{"compound": "Rb9Tl7V8O28", "space_group": "P3m1", "method": "HSE06 hybrid DFT", "theoretical E_gap [eV]": 3.5}
{"compound": "NaLi5Sn2", "space_group": "R-3m", "method": "r2SCAN meta-GGA", "theoretical E_gap [eV]": 0.0}
{"compound": "Ta3Te4", "space_group": "P63/m", "method": "r²SCAN+rVV10", "theoretical E_gap [eV]": 0.0}
{"compound": "RbTiF5", "space_group": "Pmmn, #59", "method": "HSE06 hybrid DFT", "theoretical E_gap [eV]": 6.3}
{"compound": "PrMgPd2", "space_group": "Fm-3m, #225", "method": "r2SCAN meta-GGA", "remark": "4f levels left out", "theoretical E_gap [eV]": 0.0}
{"compound": "TlAsO3", "space_group": "P-31m, #162", "method": "HSE06 hybrid DFT", "theoretical E_gap [eV]": 4.2}
{"compound": "K3NaS3Cl2", "space_group": "Pmn21", "method": "DD-r²SCANH", "theoretical E_gap [eV]": 4.2}
{"compound": "Ge2Sb2Se3S2", "space_group": "P-3m1, #164", "method": "evGW0", "theoretical E_gap [eV]": 0.9}